Computed values

According to r²SCAN+U, the (010) surface of SrCoGe2O6 in C2/c (ending in 2 O over Sr) has an outward shift δz of outer O atoms with respect to mid-slab of 0.01 angstrom.
At the r²SCAN+U level, a NaLaNiWO6(010) slab in P2_1/m (half a plane of O termination above NaLaNiWO2) shows a surface energy of 1.1 J/m2.